When a surface Zn atom (bonded to 3 O, and to N of the adsorbate; 1.1 Å below the adsorbate-free surface's top heavy atom) beside the adsorbed product of the step O-In(NMe2)2* + H2O → O-In(NMe2)(OH)* + HNMe2 (earlier: In(NMe2)3 monomer binds at O-H and loses NMe2 as HNMe2) on hydroxylated w-ZnO(0001) with a bridging OH coverage of 5.6 nm⁻² (coverage = 0.92/nm2) is calculated with HSE06 ΔSCF on r2SCAN+rVV10 geometries (remark: its lab check passed, but had no case like this; the slab has an unscreened polarization field; the slab's own field lowers the top's lines by roughly 0.2 eV against the substrate's; the product may have lower forms), the binding energy offset of the zinc 2p3/2 photoemission peak from the substrate's own peak is 0.29 eV.